Calculated properties

Calculations on indium-site tin (SnIn) in InF3 (indium fluoride) (No. 167) (1 in every 8 substituted) with MS2 (remark: doubtful) yield a M_tot per cell of 0.407 Bohr magnetons and a largest on-site spin moment of 0.150 Bohr magnetons.